## Ga$_{4}$PBi$_{2}$Sb (space group No. 121)
PET-MAD-S 1.6 (machine-learned potential) results
volume per atom: 28 Å³/atom